Simulation summary

Task: estimate the r2SCAN molecular dynamics result for the Mg knock-on in MgO [Fm-3m, #225] (bonded to 6 O, 184-atom cell at 0 K, kicked along [-1 0.09 0.76], 37° from pointing at a bonded neighbour, on a line that passes 0.5 Å from the Mg atom 2.9 Å ahead, one trajectory after a recoil of 74 eV).
Answer: potential energy over the perfect crystal's (at 3.25 fs) 4.83 eV, potential energy over the perfect crystal's (at 4.67 fs) 10.29 eV, potential energy over the perfect crystal's (at 7.14 fs) 18.98 eV, potential energy over the perfect crystal's (at 10.48 fs) 34.95 eV, potential energy over the perfect crystal's (at 15.55 fs) 20.76 eV and potential energy over the perfect crystal's (at 22.49 fs) 30.95 eV

Task: estimate the r2SCAN meta-GGA result for the Te knock-on in Sb2Te3 (tetradymite structure, bonded to 3 Sb, 140-atom cell at 0 K, at r2SCAN+rVV10's lattice, kicked along [-0.48 1 -0.52 -0.01], 46° from pointing at a bonded neighbour, on a line that passes 0.2 Å from the Te atom 4.3 Å ahead, one trajectory after a recoil of 14.3 eV) (remark: not checked against measurements).
Answer: potential energy over the perfect crystal's (at the trajectory's highest frame) 9.96 eV

Q: What does r2SCAN meta-GGA give for the Al knock-on in Al2O3 (corundum structure, bonded to 6 O, 190-atom cell at 0 K, kicked about 3° off [000-1], 61° from pointing at a bonded neighbour, on a line that passes 0.2 Å from the Al atom 3.8 Å ahead, one trajectory after a recoil of 15.7 eV) (remark: not checked against measurements)?
A: The potential energy over the perfect crystal's (at the trajectory's highest frame) is 10.80 eV.

Q: What does RPBE on r2SCAN geometries give for the P knock-on in InP [F-43m, #216] (bonded to 4 In, 144-atom cell at 0 K, kicked about 3° off [100], 52° from pointing at a bonded neighbour, on a line that passes 1.9 Å from the In atom 4.5 Å ahead, one trajectory after a recoil of 10.9 eV) (remark: not checked against measurements)?
A: The potential energy over the perfect crystal's (at the trajectory's highest frame) is 8.73 eV.

Task: estimate the r2SCAN molecular dynamics result for the Mo knock-on in MoS2 (2H polytype, bonded to 6 S, 150-atom cell at 0 K, at r2SCAN+rVV10's lattice, kicked about 3° off [10-10], 65° from pointing at a bonded neighbour, on a line that passes 1.4 Å from the Mo atom 2.8 Å ahead, one trajectory after a recoil of 51.4 eV).
Answer: potential energy over the perfect crystal's (at 69.03 fs) 36.08 eV, potential energy over the perfect crystal's (at 103.77 fs) 41.17 eV, potential energy over the perfect crystal's (at 150.85 fs) 36.60 eV, potential energy over the perfect crystal's (at 228.98 fs) 31.55 eV, potential energy over the perfect crystal's (at 340.24 fs) 30.71 eV and potential energy over the perfect crystal's (at 509.25 fs) 24.72 eV

Q: What does r2SCAN meta-GGA give for a recoiling C atom in SiC [F-43m] (bonded to 4 Si, 184-atom cell at 0 K, kicked along [-0.2 -1 -0.57], 29° from pointing at a bonded neighbour, on a line that passes 0.9 Å from the Si atom 1.6 Å ahead, one trajectory after a recoil of 35.7 eV) (remark: not checked against measurements)?
A: The potential energy over the perfect crystal's (at the trajectory's highest frame) is 27.48 eV.

Task: estimate the r2SCAN meta-GGA result for the N knock-on in BN (hexagonal BN structure, bonded to 3 B, 192-atom cell at 0 K, at r2SCAN+rVV10's lattice, kicked along [0.16 -1 0.84 0.47], 60° from pointing at a bonded neighbour, on a line that passes 1.0 Å from the N atom 4.2 Å ahead, one trajectory after a recoil of 24.8 eV) (remark: not checked against measurements).
Answer: potential energy over the perfect crystal's (at the trajectory's highest frame) 19.51 eV